DFT results

[HSE06+D3(BJ)] In3SbPAs [P3m1]: theoretical energy gap = 0.00 eV
[PBEsol] Ag2GaSn [P-6m2] (remark: doubtful: it includes the strain energy of another functional's geometry): E_f = 0.07 eV/atom
[HSE06@PBE] ordered Sb2Se0.5Te2.5 [C2/m], two-dimensional structure, 1-layer-thick film: theoretical smallest direct gap = 1.236 eV
[PBE] Cd4SSe2Te [P3m1], neutral S vacancy, 32-atom cell: mean radial displacement of the defect's first coordination shell (positive outward) = -0.068 Å, displacement d_max of the most displaced host atom = 0.777 Å
[r2SCAN] TiBi2AlO6(11-20) surface [R-3], 8.3 Å thin film: surface energy γ = 0.78 J/m^2
[PBEsol] PdNiGeSi [Pm], substitutional Bi impurity at the Ge site (next to 2 Ge, 2 Ni and 4 Pd), on 1 of 8 sublattice sites: lattice parameter along the a axis = 5.508 Å, unit-cell parameter b = 3.411 Å, cell length c = 6.052 Å, ⟨d⟩ from the doped site to its 8 NNs = 2.753 Å, ΔV_atom/V_atom = 2.907 %
[PBEsol] HfNbC2 [P-6m2]: cell volume per atom = 11.6 Å^3/atom
[optB88-vdW] Y3TiO6 [R3]: theoretical energy gap = 0.00 eV